With LDA+SOC, we obtain for Na2MgSiTe4 (I-42m) (on the lattice of Na2MgSiSe4) (remark: without LO-TO splitting) a highest phonon wavenumber at q = 0 (without LO–TO splitting) of 370 cm⁻¹.

With PET-OMAD-S (machine-learned potential), we obtain for Ga3Al2N3P2 (R3m, #160) (remark: without LO-TO splitting) a highest phonon wavenumber at q = 0 (without LO–TO splitting) of 706 cm⁻¹.

Calculations on Na2TlPSe4 (I-42m, #121) (at p = 2 GPa) with DFT (LDA) (remark: without LO-TO splitting) yield a highest phonon wavenumber at q = 0 (without LO–TO splitting) of 420 cm⁻¹.

Calculations on MnCoNi4 (Pmm2) (at 5 GPa) with MEAM (force field) (remark: without LO-TO splitting) yield a highest phonon wavenumber at q = 0 (without LO–TO splitting) of 326 cm⁻¹.